Simulation summary

| compound | system | method | remark | density of atomic contacts across the interface between film-side Ti and electrode-side N [per nm²] | smallest interatomic separation between film-side Ti and electrode-side N [Å] | mean interfacial bond length between film Ti and electrode N [Å] | density of atomic contacts across the interface between film-side Zr and electrode-side N [per nm²] | smallest interatomic separation between film-side Zr and electrode-side N [Å] | mean interfacial bond length between film Zr and electrode N [Å] |
|---|---|---|---|---|---|---|---|---|---|
| a shorted capacitor of tetragonal (P4mm) PbZr0.5Ti0.5O3 (001) between VN(001) electrodes | 17 cation planes thick, ending in (Zr,Ti)O2, ordered alloy, rock-salt VN strained to fit the film, abrupt single-domain model, at the interface that the polarization points toward | r²SCAN+rVV10 | not checked against measurements | 3.1 | 2.10 | 2.10 | 3.1 | 2.17 | 2.17 |